Calculated properties

Compound  Space group  Case  Theory  Remark  ∫(ρ↑ − ρ↓) dV over the atom's Voronoi cell [electrons]  net p-electron spin within the atom's projector augmented-wave sphere [electrons]  d-orbital spin population in the atom's PAW sphere [electrons]
HfO2  Pca21  Lu on Hf's site, charge 0, spin 1/2, about C1 symmetry, nucleus: Hf with 7 O at 2.09 to 2.22 Å, 2.12 Å from the atom with the most spin  hybrid DFT (HSE06)  a lower, rearranged state exists; the defect's images may have set the spin's place; the electron may be partly the host's own  -0.007  -0.001  -0.007